First-principles data

PBEsol on rescaled r2SCAN geometries (VASP) gives Se on N's site at the intrinsic stacking fault on (111) in AlN (F-43m) (charge +1) (remark: not checked against measurements; uncertain by about 0.02 eV from the potential step across the fault) a dopant segregation energy at the site closest to the fault plane, taken from the side of the polar fault with the lower dopant energy, negative values meaning segregation is favored of 0.518 eV and a minimum segregation energy over sites near the planar fault, for the side of the polar fault on which the defect has the lower energy, negative if bound to the fault of -0.116 eV.
r2SCAN meta-GGA predicts that Hf on Ni's site at the antiphase boundary on (112) in NiAl (Pm-3m) (with a shift of 1/2[11-1]) (remark: not checked against measurements; the reference site may not be converged; may be too low, as whole planes slid) has a segregation energy at the site closest to the fault plane (negative = bound) of -1.566 eV.
r2SCAN meta-GGA predicts that substitutional Pd solute on the Ti site at the (0001) deformation fault (I2) in Ti (P6_3/mmc, #194) (remark: not checked against measurements; this method probably overstates the magnetism) has a segregation energy at the site closest to the fault plane (negative = bound) of -0.181 eV and a segregation energy at the lowest-energy site near the fault (negative = bound) of -0.204 eV.
r2SCAN meta-GGA gives Zr substituting for Al at the unstable stacking fault for [001] slip on the (110) plane of RuAl (Pm-3m, #221) (remark: not checked against measurements; the reference site may not be converged; this method probably overstates the magnetism; the straight path's top, though a path that relaxes sideways is lower) a segregation energy at the site closest to the fault plane (negative = bound) of 0.271 eV and a segregation energy at the lowest-energy site near the fault (negative = bound) of -0.021 eV.
PBEsol on rescaled r2SCAN geometries (VASP) gives copper on an aluminum site at a coherent twin boundary (CTB) on (111) in Al (Fm-3m, #225) (remark: not checked against measurements) a segregation energy at the site closest to the fault plane (negative = bound) of 0.023 eV and a segregation energy at the lowest-energy site near the fault (negative = bound) of -0.014 eV.
RPBE on rescaled rev-vdW-DF2 geometries gives Mg in place of one Si atom 1.5 Å below the Si-terminated IrSi(011) surface (axes b < a < c) (remark: the same calculation in rev-vdW-DF2 missed its lab check on pure metals; reference state: a whole plane shifted sideways, so it may depend on the slab's size) an energy change on moving the impurity to this site from an equivalent site 4.5 Å below the surface of 0.10 eV.
PBEsol on r2SCAN geometries predicts that yttrium on a tantalum site at a coherent twin boundary (CTB) on (112) in Ta (Im-3m, #229) (after sliding sideways from the ideal structure) (remark: not checked against measurements; the reference site may not be converged) has a segregation energy at the site closest to the fault plane (negative = bound) of -0.218 eV.
PBEsol on r2SCAN geometries predicts that bismuth on a molybdenum site at a coherent twin boundary (CTB) on (112) in Mo (Im-3m, #229) (remark: not checked against measurements) has a segregation energy at the site closest to the fault plane (negative = bound) of -0.391 eV.
RPBE on r2SCAN geometries gives Nb replacing Ti at a stacking fault with (001) fault plane in TiSi2 (Fddd, #70) (with a shift of 1/4[110], axes b < a < c) (remark: not checked against measurements) a segregation energy at the site closest to the fault plane (negative = bound) of -0.045 eV.
r2SCAN meta-GGA predicts that Ni on Al's site at the superlattice intrinsic stacking fault on (111) in Al3Sc (Pm-3m) (with a shift of 1/3[-1-12]) (remark: not checked against measurements; the reference site may not be converged) has a segregation energy at the site closest to the fault plane (negative = bound) of -0.254 eV and a change in fault energy per 1% of sites, estimated for a dilute random solid solution of -8.0 mJ/m².
r2SCAN meta-GGA predicts that Ta_Cu at the ESF on the (111) plane in Cu (Fm-3m, #225) (remark: not checked against measurements) has a segregation energy at the site closest to the fault plane (negative = bound) of -0.040 eV.
HSE06 on r2SCAN geometries (VASP) predicts that tellurium on an arsenic site at an antiphase domain boundary lying on (110) in GaAs (F-43m, #216) (after sliding sideways from the ideal structure, charge +1) (remark: not checked against measurements) has a segregation energy at the site closest to the fault plane (negative = bound) of 0.188 eV and a segregation energy at the lowest-energy site near the fault (negative = bound) of 0.002 eV.